Formula & Case & Theory & Remark & Infrared intensity per cell for polarization perpendicular to the surface [km/mol] \\
\hline
amorphous SiO₂ with 4.1 OH/nm² & band of the bend of OH bonded to Si (the highest in wavenumber of 3 such; one mode per cell) at the reacting site before the step O-H* + Si(nPr)(OMe)3 → O-Si(OMe)3* + C3H8, lateral cell size 1.5 nm² & rev-vdW-DF2 & not checked against measurements; one small patch, and a learned potential made the glass & 22 \\